Relaxed structures from a DFT study of NiCl2 adsorbed on Ni/Si-terminated NiSi(111) precovered with 3.5 N(CH3)2 per nm²

They can include metastable forms and reference structures, such as a clean host or a free molecule. Learned potentials proposed many of the starting structures, and made any amorphous part.

A slab (C8Cl2H24N4Ni43Si48), relaxed in rev-vdW-DF2 with the first 51 atoms held:
129
Lattice="12.2077 0 0 -3.6401 9.4845 0 0 0 25" pbc="T T F"
Si 10.925 0.632 6
Si 5.643 3.794 6
Si 0.36 6.955 6
Ni 10.224 2.833 6.214
Ni 4.942 5.995 6.214
Ni -0.341 9.156 6.214
Si 5.426 0.475 6.349
Si 0.144 3.637 6.349
Si 7.069 6.798 6.349
Si 1.746 1.488 6.425
Si 8.671 4.65 6.425
Si 3.389 7.811 6.425
Ni 3.874 2.291 6.56
Ni -1.409 5.453 6.56
Ni 5.516 8.614 6.56
Si 8.455 1.331 6.774
Si 3.172 4.492 6.774
Si -2.11 7.654 6.774
Ni 6.365 2.25 7.511
Ni 1.083 5.412 7.511
Ni 8.008 8.573 7.511
Ni -0.119 1.743 7.78
Ni 6.806 4.905 7.78
Ni 1.523 8.066 7.78
Si 9.998 2.662 8.517
Si 4.716 5.824 8.517
Si -0.567 8.985 8.517
Ni 2.372 1.702 8.731
Ni 9.297 4.863 8.731
Ni 4.015 8.025 8.731
Si 6.102 0.357 8.942
Si 4.499 2.505 8.866
Si 0.82 3.518 8.942
Si -0.783 5.667 8.866
Si 7.745 6.68 8.942
Si 6.142 8.828 8.866
Ni 8.229 1.16 9.077
Ni 2.947 4.321 9.077
Ni -2.336 7.483 9.077
Si 0.603 0.2 9.291
Si 7.528 3.361 9.291
Si 2.246 6.522 9.291
Ni 10.721 1.119 10.028
Ni 5.438 4.28 10.028
Ni 0.156 7.441 10.028
Ni 4.236 0.612 10.296
Ni -1.046 3.773 10.296
Ni 5.879 6.934 10.296
Si 2.147 1.531 11.033
Si 9.072 4.692 11.033
Si 3.789 7.854 11.033
Ni 6.719 0.574 11.273
Ni 1.419 3.742 11.271
Ni 8.352 6.888 11.256
Si 8.875 1.352 11.442
Si 5.17 2.389 11.393
Si 3.576 4.542 11.405
Si -0.139 5.558 11.44
Ni 7.32 3.162 11.548
Ni 2.032 6.332 11.542
Si -1.708 7.683 11.45
Si 6.784 8.716 11.471
Ni -3.265 9.474 11.549
Si -0.324 2.214 11.759
Si 6.601 5.376 11.811
Si 1.318 8.539 11.758
Ni 9.741 3.147 12.635
Ni 4.512 6.317 12.648
Ni -0.815 9.413 12.74
Ni 3.298 2.578 12.779
Ni -1.978 5.822 12.898
Ni 4.94 8.974 12.898
Si 6.518 0.23 13.629
Ni 5.727 2.436 13.58
Si 1.266 3.319 13.635
Ni 0.549 5.606 13.588
Si 8.184 6.648 13.607
Ni 7.395 8.81 13.69
Si 0.881 0.224 13.827
Si 7.834 2.974 13.848
Ni -0.607 1.873 13.919
Si 4.269 4.308 13.893
Si 2.6 6.435 13.856
Ni 1.172 8.175 13.924
Ni 6.443 4.993 14.015
Si -1.033 4.129 14.215
Si 4.127 0.985 14.326
Si -0.95 7.383 14.271
Si 9.512 1.007 14.428
Si 5.74 7.328 14.361
Ni 8.899 4.75 14.758
N 3.779 1.315 16.005
N -1.176 7.516 16.003
H 7.17 0.356 16.058
H 1.853 0.469 16.127
H 3.657 6.069 16.059
N 5.424 7.248 16.071
H 8.954 7.227 16.084
N 9.19 0.979 16.152
H 5.62 2.317 16.281
Cl -1.337 4.377 16.34
Cl 7.336 4.568 16.318
H 0.92 7.618 16.303
H 1.913 2.226 16.457
H 7.159 8.347 16.542
C 2.453 1.263 16.588
H 11.164 1.526 16.664
C 7.892 0.788 16.769
C 4.64 2.213 16.759
H 4.198 3.231 16.817
C 4.389 6.495 16.758
C -2.41 7.433 16.752
C -0.015 7.569 16.885
C 6.432 7.685 17.026
C 10.178 1.4 17.135
H 7.488 1.741 17.154
H 4.831 5.663 17.339
H -2.626 8.374 17.296
H -2.366 6.618 17.498
H 0.023 6.663 17.521
H 6.959 6.818 17.461
H 3.842 7.153 17.46
H -0.049 8.457 17.54
H 7.974 0.087 17.621
H 9.893 2.357 17.601
H 2.521 1.06 17.673
H 4.775 1.841 17.792
H 10.264 0.651 17.942
H 5.948 8.232 17.852

A slab (C8Cl2H24N4Ni43Si48), relaxed in rev-vdW-DF2 with the first 51 atoms held:
129
Lattice="12.2077 0 0 -3.6401 9.4845 0 0 0 25" pbc="T T F"
Si 10.925 0.632 6
Si 5.643 3.794 6
Si 0.36 6.955 6
Ni 10.224 2.833 6.214
Ni 4.942 5.995 6.214
Ni -0.341 9.156 6.214
Si 5.426 0.475 6.349
Si 0.144 3.637 6.349
Si 7.069 6.798 6.349
Si 1.746 1.488 6.425
Si 8.671 4.65 6.425
Si 3.389 7.811 6.425
Ni 3.874 2.291 6.56
Ni -1.409 5.453 6.56
Ni 5.516 8.614 6.56
Si 8.455 1.331 6.774
Si 3.172 4.492 6.774
Si -2.11 7.654 6.774
Ni 6.365 2.25 7.511
Ni 1.083 5.412 7.511
Ni 8.008 8.573 7.511
Ni -0.119 1.743 7.78
Ni 6.806 4.905 7.78
Ni 1.523 8.066 7.78
Si 9.998 2.662 8.517
Si 4.716 5.824 8.517
Si -0.567 8.985 8.517
Ni 2.372 1.702 8.731
Ni 9.297 4.863 8.731
Ni 4.015 8.025 8.731
Si 6.102 0.357 8.942
Si 4.499 2.505 8.866
Si 0.82 3.518 8.942
Si -0.783 5.667 8.866
Si 7.745 6.68 8.942
Si 6.142 8.828 8.866
Ni 8.229 1.16 9.077
Ni 2.947 4.321 9.077
Ni -2.336 7.483 9.077
Si 0.603 0.2 9.291
Si 7.528 3.361 9.291
Si 2.246 6.522 9.291
Ni 10.721 1.119 10.028
Ni 5.438 4.28 10.028
Ni 0.156 7.441 10.028
Ni 4.236 0.612 10.296
Ni -1.046 3.773 10.296
Ni 5.879 6.934 10.296
Si 2.147 1.531 11.033
Si 9.072 4.692 11.033
Si 3.789 7.854 11.033
Ni 6.718 0.574 11.273
Ni 1.419 3.742 11.271
Ni 8.352 6.888 11.255
Si 8.875 1.352 11.442
Si 5.17 2.389 11.394
Si 3.575 4.542 11.404
Si -0.139 5.558 11.44
Ni 7.32 3.162 11.548
Ni 2.032 6.332 11.542
Si -1.708 7.684 11.451
Si 6.783 8.716 11.471
Ni -3.265 9.474 11.549
Si -0.325 2.214 11.76
Si 6.6 5.377 11.811
Si 1.317 8.539 11.758
Ni 9.74 3.148 12.636
Ni 4.511 6.318 12.648
Ni -0.816 9.414 12.742
Ni 3.297 2.578 12.78
Ni -1.978 5.823 12.898
Ni 4.94 8.975 12.897
Si 6.518 0.231 13.628
Ni 5.727 2.437 13.58
Si 1.265 3.32 13.635
Ni 0.549 5.607 13.589
Si 8.183 6.649 13.607
Ni 7.394 8.811 13.69
Si 0.88 0.226 13.827
Si 7.832 2.978 13.847
Ni -0.609 1.874 13.921
Si 4.268 4.309 13.892
Si 2.599 6.438 13.856
Ni 1.171 8.177 13.924
Ni 6.442 4.995 14.016
Si -1.033 4.131 14.216
Si 4.127 0.986 14.327
Si -0.951 7.384 14.271
Si 9.509 1.007 14.428
Si 5.74 7.329 14.361
Ni 8.899 4.752 14.759
N 3.778 1.319 16.005
N -1.178 7.517 16.002
H 7.163 0.35 16.053
H 1.855 0.467 16.13
H 3.658 6.067 16.06
N 5.423 7.25 16.072
H 8.953 7.228 16.083
N 9.181 0.979 16.15
H 5.614 2.333 16.276
Cl -1.333 4.378 16.341
Cl 7.338 4.572 16.321
H 0.918 7.62 16.304
H 1.91 2.225 16.456
H 7.156 8.353 16.543
C 2.453 1.264 16.589
H 11.152 1.532 16.668
C 7.882 0.785 16.764
C 4.634 2.227 16.755
H 4.186 3.242 16.807
C 4.389 6.496 16.758
C -2.412 7.433 16.752
C -0.017 7.571 16.885
C 6.43 7.689 17.026
C 10.164 1.406 17.136
H 7.474 1.738 17.147
H 4.832 5.665 17.341
H -2.629 8.374 17.296
H -2.368 6.618 17.497
H 0.02 6.665 17.522
H 6.958 6.823 17.462
H 3.84 7.153 17.46
H -0.053 8.46 17.54
H 7.963 0.086 17.618
H 9.875 2.364 17.598
H 2.521 1.063 17.674
H 4.771 1.861 17.79
H 10.248 0.659 17.945
H 5.944 8.235 17.852

A slab (C8Cl2H24N4Ni43Si48), relaxed in rev-vdW-DF2 with the first 51 atoms held:
129
Lattice="12.2077 0 0 -3.6401 9.4845 0 0 0 25" pbc="T T F"
Si 10.925 0.632 6
Si 5.643 3.794 6
Si 0.36 6.955 6
Ni 10.224 2.833 6.214
Ni 4.942 5.995 6.214
Ni -0.341 9.156 6.214
Si 5.426 0.475 6.349
Si 0.144 3.637 6.349
Si 7.069 6.798 6.349
Si 1.746 1.488 6.425
Si 8.671 4.65 6.425
Si 3.389 7.811 6.425
Ni 3.874 2.291 6.56
Ni -1.409 5.453 6.56
Ni 5.516 8.614 6.56
Si 8.455 1.331 6.774
Si 3.172 4.492 6.774
Si -2.11 7.654 6.774
Ni 6.365 2.25 7.511
Ni 1.083 5.412 7.511
Ni 8.008 8.573 7.511
Ni -0.119 1.743 7.78
Ni 6.806 4.905 7.78
Ni 1.523 8.066 7.78
Si 9.998 2.662 8.517
Si 4.716 5.824 8.517
Si -0.567 8.985 8.517
Ni 2.372 1.702 8.731
Ni 9.297 4.863 8.731
Ni 4.015 8.025 8.731
Si 6.102 0.357 8.942
Si 4.499 2.505 8.866
Si 0.82 3.518 8.942
Si -0.783 5.667 8.866
Si 7.745 6.68 8.942
Si 6.142 8.828 8.866
Ni 8.229 1.16 9.077
Ni 2.947 4.321 9.077
Ni -2.336 7.483 9.077
Si 0.603 0.2 9.291
Si 7.528 3.361 9.291
Si 2.246 6.522 9.291
Ni 10.721 1.119 10.028
Ni 5.438 4.28 10.028
Ni 0.156 7.441 10.028
Ni 4.236 0.612 10.296
Ni -1.046 3.773 10.296
Ni 5.879 6.934 10.296
Si 2.147 1.531 11.033
Si 9.072 4.692 11.033
Si 3.789 7.854 11.033
Ni 6.707 0.558 11.229
Ni 1.456 3.739 11.184
Ni 8.361 6.92 11.267
Si 8.844 1.371 11.411
Si 3.601 4.517 11.448
Si -0.101 5.557 11.43
Si -1.693 7.737 11.413
Si 6.816 8.722 11.379
Si 5.144 2.384 11.479
Ni 2.052 6.297 11.528
Ni 0.408 0.056 11.605
Ni 7.304 3.164 11.587
Si 6.6 5.385 11.743
Si -0.3 2.252 11.791
Si 1.289 8.532 11.832
Ni 2.804 0.05 12.699
Ni 9.746 3.135 12.668
Ni 4.436 6.276 12.733
Ni -1.984 5.772 12.782
Ni 4.952 8.888 12.84
Ni 3.269 2.682 12.91
Si 1.262 3.605 13.508
Ni 7.466 8.717 13.526
Si 6.566 0.295 13.564
Si 8.175 6.453 13.605
Ni 5.751 2.506 13.693
Ni 0.461 5.774 13.653
Si 2.526 6.671 13.813
Si 9.656 1.035 13.878
Ni 6.344 5.009 13.881
Si -1.087 7.534 13.936
Ni -0.449 1.931 14.008
Si 7.808 3.365 13.964
Ni 1.087 8.33 14.075
Si -2.694 9.46 14.104
Si 4.167 1.044 14.31
Si -1.094 4.212 14.256
Si 4.202 4.294 14.308
Si 5.89 7.258 14.297
Ni 9.521 2.745 15.253
N 0.544 1.036 15.587
H 2.181 2.403 15.686
N 4.35 0.14 15.882
N 3.813 4.334 16.023
H 1.783 4.952 15.99
N 5.82 7.292 16.032
H 6.349 0.872 16.144
H 3.819 7.923 16.081
H 7.536 9.183 16.08
H -1.246 8.843 16.234
C 1.393 1.984 16.324
H 7.834 6.699 16.329
Cl -1.447 4.618 16.392
H 5.719 3.543 16.529
C 11.886 0.365 16.583
C 5.534 0.411 16.716
H 0.757 2.803 16.695
C 2.631 4.868 16.681
C -0.288 8.98 16.747
C 4.681 7.823 16.758
C 6.903 6.842 16.898
C 4.79 3.883 17.008
H 0.081 7.985 17.049
H 11.311 1.116 17.148
Cl 8.636 1.997 17.085
H 2.812 5.871 17.11
H 1.856 1.501 17.199
H 4.903 8.822 17.178
H 2.249 8.951 17.156
H -3.341 9.265 17.287
H 6.665 5.884 17.39
H 5.274 1.096 17.541
H 2.334 4.209 17.517
H 4.372 3.046 17.602
H 4.398 7.151 17.588
H 3.197 0.09 17.664
H 5.037 4.689 17.722
H 7.091 7.59 17.689

A slab (C8Cl2H24N4Ni43Si48), relaxed in rev-vdW-DF2 with the first 51 atoms held:
129
Lattice="12.2077 0 0 -3.6401 9.4845 0 0 0 25" pbc="T T F"
Si 10.925 0.632 6
Si 5.643 3.794 6
Si 0.36 6.955 6
Ni 10.224 2.833 6.214
Ni 4.942 5.995 6.214
Ni -0.341 9.156 6.214
Si 5.426 0.475 6.349
Si 0.144 3.637 6.349
Si 7.069 6.798 6.349
Si 1.746 1.488 6.425
Si 8.671 4.65 6.425
Si 3.389 7.811 6.425
Ni 3.874 2.291 6.56
Ni -1.409 5.453 6.56
Ni 5.516 8.614 6.56
Si 8.455 1.331 6.774
Si 3.172 4.492 6.774
Si -2.11 7.654 6.774
Ni 6.365 2.25 7.511
Ni 1.083 5.412 7.511
Ni 8.008 8.573 7.511
Ni -0.119 1.743 7.78
Ni 6.806 4.905 7.78
Ni 1.523 8.066 7.78
Si 9.998 2.662 8.517
Si 4.716 5.824 8.517
Si -0.567 8.985 8.517
Ni 2.372 1.702 8.731
Ni 9.297 4.863 8.731
Ni 4.015 8.025 8.731
Si 6.102 0.357 8.942
Si 4.499 2.505 8.866
Si 0.82 3.518 8.942
Si -0.783 5.667 8.866
Si 7.745 6.68 8.942
Si 6.142 8.828 8.866
Ni 8.229 1.16 9.077
Ni 2.947 4.321 9.077
Ni -2.336 7.483 9.077
Si 0.603 0.2 9.291
Si 7.528 3.361 9.291
Si 2.246 6.522 9.291
Ni 10.721 1.119 10.028
Ni 5.438 4.28 10.028
Ni 0.156 7.441 10.028
Ni 4.236 0.612 10.296
Ni -1.046 3.773 10.296
Ni 5.879 6.934 10.296
Si 2.147 1.531 11.033
Si 9.072 4.692 11.033
Si 3.789 7.854 11.033
Ni 1.415 3.731 11.235
Ni 8.391 6.894 11.221
Ni 6.71 0.577 11.277
Si 8.868 1.369 11.42
Si 5.154 2.387 11.425
Si 3.558 4.5 11.402
Si -0.124 5.553 11.42
Si -1.677 7.701 11.45
Si 6.812 8.731 11.438
Ni 7.316 3.164 11.579
Ni 2.034 6.325 11.559
Ni -3.232 9.478 11.552
Si -0.333 2.211 11.748
Si 6.631 5.385 11.789
Si 1.312 8.542 11.771
Ni 9.737 3.158 12.622
Ni 4.435 6.252 12.619
Ni 4.939 8.985 12.843
Ni -0.781 9.419 12.771
Ni 3.305 2.626 12.851
Ni -1.939 5.807 12.869
Si 6.511 0.223 13.644
Ni 5.731 2.45 13.638
Si 1.231 3.333 13.559
Ni 0.507 5.604 13.596
Si 8.301 6.665 13.572
Ni 7.469 8.844 13.637
Si 0.94 0.301 13.838
Ni -0.606 1.877 13.904
Si 7.866 2.917 13.907
Ni 1.184 8.145 13.95
Si 4.335 4.314 14.02
Ni 6.479 5.013 14.009
Si 2.557 6.373 13.983
Si 5.936 7.274 13.966
Si -1.055 4.111 14.227
Si -0.944 7.358 14.303
Si 4.139 0.994 14.379
Si 9.522 0.979 14.416
Ni 8.899 4.761 14.771
N 3.337 5.269 15.447
H 2.082 3.574 15.749
H 4.646 6.931 15.842
N -1.248 7.402 16.031
N 9.353 0.684 16.136
N 3.831 1.248 16.08
H 8.852 7.595 16.068
H 1.903 0.401 16.159
H 7.259 0.502 16.154
C 2.432 4.458 16.296
Cl 7.237 4.971 16.291
H 5.717 2.147 16.394
Cl -1.538 4.063 16.373
C 4.055 6.175 16.385
H 0.825 7.296 16.414
H 11.433 0.68 16.471
H 1.559 5.049 16.609
C -2.511 7.424 16.748
C 8.094 0.681 16.847
C 2.587 0.993 16.78
C 10.494 0.629 17.039
C 4.857 1.778 16.968
H 4.736 5.604 17.032
H 3.308 6.709 16.995
C -0.131 7.263 16.957
H 2.069 1.93 17.059
H 2.986 4.119 17.184
H 9.523 6.473 17.281
H 7.908 1.64 17.372
H -0.2 6.303 17.507
H -2.517 8.234 17.503
H 4.463 2.627 17.556
H 6.84 9.167 17.614
H 4.444 9.358 17.605
H 2.772 0.438 17.718
H 5.201 1.01 17.689
H -0.126 8.075 17.706
H 10.481 1.47 17.758

A slab (C8Cl2H24N4Ni43Si48, net moment 1.1 μB), relaxed in rev-vdW-DF2 with the first 51 atoms held:
129
Lattice="12.2077 0 0 -3.6401 9.4845 0 0 0 27.5" pbc="T T F"
Si 10.925 0.632 6
Si 5.643 3.794 6
Si 0.36 6.955 6
Ni 10.224 2.833 6.214
Ni 4.942 5.995 6.214
Ni -0.341 9.156 6.214
Si 5.426 0.475 6.349
Si 0.144 3.637 6.349
Si 7.069 6.798 6.349
Si 1.746 1.488 6.425
Si 8.671 4.65 6.425
Si 3.389 7.811 6.425
Ni 3.874 2.291 6.56
Ni -1.409 5.453 6.56
Ni 5.516 8.614 6.56
Si 8.455 1.331 6.774
Si 3.172 4.492 6.774
Si -2.11 7.654 6.774
Ni 6.365 2.25 7.511
Ni 1.083 5.412 7.511
Ni 8.008 8.573 7.511
Ni -0.119 1.743 7.78
Ni 6.806 4.905 7.78
Ni 1.523 8.066 7.78
Si 9.998 2.662 8.517
Si 4.716 5.824 8.517
Si -0.567 8.985 8.517
Ni 2.372 1.702 8.731
Ni 9.297 4.863 8.731
Ni 4.015 8.025 8.731
Si 6.102 0.357 8.942
Si 4.499 2.505 8.866
Si 0.82 3.518 8.942
Si -0.783 5.667 8.866
Si 7.745 6.68 8.942
Si 6.142 8.828 8.866
Ni 8.229 1.16 9.077
Ni 2.947 4.321 9.077
Ni -2.336 7.483 9.077
Si 0.603 0.2 9.291
Si 7.528 3.361 9.291
Si 2.246 6.522 9.291
Ni 10.721 1.119 10.028
Ni 5.438 4.28 10.028
Ni 0.156 7.441 10.028
Ni 4.236 0.612 10.296
Ni -1.046 3.773 10.296
Ni 5.879 6.934 10.296
Si 2.147 1.531 11.033
Si 9.072 4.692 11.033
Si 3.789 7.854 11.033
Ni 6.716 0.56 11.238
Ni 1.43 3.733 11.253
Ni 8.344 6.899 11.264
Si 3.587 4.52 11.423
Si -0.117 5.551 11.44
Si -1.708 7.701 11.415
Si 8.871 1.359 11.456
Si 5.175 2.385 11.475
Ni 7.331 3.147 11.541
Si 6.789 8.715 11.453
Ni 0.391 0.006 11.557
Ni 2.039 6.329 11.556
Si -0.326 2.221 11.765
Si 6.598 5.37 11.778
Si 1.312 8.541 11.764
Ni 4.484 6.336 12.622
Ni 9.72 3.118 12.734
Ni -0.84 9.469 12.719
Ni -2.006 5.762 12.822
Ni 3.281 2.598 12.858
Ni 4.919 8.985 12.887
Si 6.523 0.316 13.605
Si 1.217 3.373 13.623
Ni 0.498 5.651 13.613
Si 8.168 6.605 13.624
Ni 7.426 8.824 13.631
Ni 5.75 2.561 13.68
Si 7.802 3.447 13.846
Ni -0.558 1.874 13.923
Si 2.572 6.422 13.885
Si -0.988 7.452 13.913
Ni 1.146 8.208 13.945
Si 0.906 0.18 14.003
Si 4.205 4.379 13.956
Ni 6.354 5.126 13.962
Si 9.533 1.042 14.292
Si -1.108 4.161 14.311
Si 5.792 7.383 14.317
Si 4.182 0.998 14.355
H 7.152 0.356 15.965
N 9.128 1.098 15.984
H 3.096 3.04 16.04
N -1.285 4.366 16.025
H 8.823 4.612 16.046
N 5.574 7.142 16.032
N 4.01 1.14 16.076
H 3.464 7.309 16.098
H 0.77 4.058 16.42
H 7.652 7.181 16.422
H 11.142 1.515 16.479
Cl -2.403 8.833 16.498
H 1.3 8.768 16.458
C 7.827 0.952 16.599
C 9.708 4.864 16.649
C 4.302 6.95 16.712
H 7.331 1.927 16.786
C 3.453 2.289 16.759
H 9.743 5.965 16.77
C -0.129 4.455 16.913
C 6.706 6.985 16.94
C 4.509 0.137 17.008
C 10.167 1.38 16.969
H 4.126 5.885 16.96
H 0.072 5.508 17.196
H 2.591 1.99 17.398
H 4.206 2.761 17.42
H 6.733 5.963 17.363
H 7.927 0.428 17.566
H 9.949 2.291 17.551
H 0.052 9.237 17.644
H 10.252 0.541 17.685
H 5.282 0.571 17.67
H 9.584 4.422 17.654
H 4.295 7.521 17.658
H -0.302 3.871 17.832
H 6.627 7.7 17.779
Ni 0.914 0.607 18.144
Cl 0.406 1.76 19.78

A slab (C8H24N4Ni42Si48), relaxed in rev-vdW-DF2 with the first 51 atoms held:
126
Lattice="12.2077 0 0 -3.6401 9.4845 0 0 0 25" pbc="T T F"
Si 10.925 0.632 6
Si 5.643 3.794 6
Si 0.36 6.955 6
Ni 10.224 2.833 6.214
Ni 4.942 5.995 6.214
Ni -0.341 9.156 6.214
Si 5.426 0.475 6.349
Si 0.144 3.637 6.349
Si 7.069 6.798 6.349
Si 1.746 1.488 6.425
Si 8.671 4.65 6.425
Si 3.389 7.811 6.425
Ni 3.874 2.291 6.56
Ni -1.409 5.453 6.56
Ni 5.516 8.614 6.56
Si 8.455 1.331 6.774
Si 3.172 4.492 6.774
Si -2.11 7.654 6.774
Ni 6.365 2.25 7.511
Ni 1.083 5.412 7.511
Ni 8.008 8.573 7.511
Ni -0.119 1.743 7.78
Ni 6.806 4.905 7.78
Ni 1.523 8.066 7.78
Si 9.998 2.662 8.517
Si 4.716 5.824 8.517
Si -0.567 8.985 8.517
Ni 2.372 1.702 8.731
Ni 9.297 4.863 8.731
Ni 4.015 8.025 8.731
Si 6.102 0.357 8.942
Si 4.499 2.505 8.866
Si 0.82 3.518 8.942
Si -0.783 5.667 8.866
Si 7.745 6.68 8.942
Si 6.142 8.828 8.866
Ni 8.229 1.16 9.077
Ni 2.947 4.321 9.077
Ni -2.336 7.483 9.077
Si 0.603 0.2 9.291
Si 7.528 3.361 9.291
Si 2.246 6.522 9.291
Ni 10.721 1.119 10.028
Ni 5.438 4.28 10.028
Ni 0.156 7.441 10.028
Ni 4.236 0.612 10.296
Ni -1.046 3.773 10.296
Ni 5.879 6.934 10.296
Si 2.147 1.531 11.033
Si 9.072 4.692 11.033
Si 3.789 7.854 11.033
Ni 6.71 0.566 11.238
Ni 1.435 3.729 11.233
Ni 8.351 6.897 11.242
Si 8.861 1.341 11.434
Si 3.587 4.543 11.409
Si -0.123 5.551 11.449
Si -1.697 7.688 11.439
Si 5.178 2.388 11.452
Ni 7.322 3.152 11.545
Si 6.792 8.712 11.462
Ni -3.243 9.473 11.549
Ni 2.041 6.332 11.556
Si -0.329 2.218 11.78
Si 6.599 5.373 11.77
Si 1.317 8.542 11.77
Ni 9.703 3.115 12.653
Ni 4.48 6.346 12.657
Ni 3.289 2.599 12.809
Ni -0.841 9.424 12.784
Ni -1.996 5.807 12.851
Ni 4.924 8.985 12.89
Si 6.503 0.286 13.605
Si 1.27 3.38 13.617
Ni 0.525 5.643 13.626
Si 8.168 6.605 13.596
Ni 5.771 2.525 13.654
Ni 7.418 8.837 13.654
Si 0.867 0.302 13.837
Si 7.818 3.456 13.852
Si 4.218 4.361 13.911
Si 2.572 6.51 13.899
Ni 1.116 8.226 13.943
Ni -0.612 1.939 13.97
Ni 6.359 5.116 13.952
Si -1.056 4.14 14.157
Si -1.005 7.351 14.221
Si 9.515 1.037 14.296
Si 5.802 7.369 14.34
Si 4.15 1.038 14.354
H 3.75 9.317 15.948
N 9.031 1.163 15.978
N 3.78 1.329 16.044
H 9.037 6.285 15.971
N -1.295 7.261 15.964
N 5.644 7.277 16.081
H 2.028 0.147 16.216
H 3.874 6.121 16.165
H 5.426 2.629 16.306
H 0.566 8.176 16.41
H 7.468 8.306 16.369
H 10.669 2.395 16.481
C 7.82 0.631 16.569
H 1.795 1.893 16.554
H -1.831 5.307 16.627
C -2.243 6.343 16.558
C 2.494 1.038 16.659
H 7.056 1.417 16.713
C 4.462 2.388 16.771
H 3.858 3.322 16.777
C 4.617 6.578 16.834
C -0.143 7.452 16.843
C 9.684 2.105 16.873
H 9.081 3.028 17.012
H 0.404 6.5 17.008
C 6.688 7.796 16.954
H 5.063 5.775 17.452
H 7.15 6.975 17.533
H 4.085 7.271 17.512
H 8.043 0.201 17.563
H -2.499 6.668 17.582
H 2.631 0.844 17.739
H 6.27 8.523 17.675
H 4.628 2.086 17.822
H -0.474 7.838 17.824
H 9.827 1.643 17.868
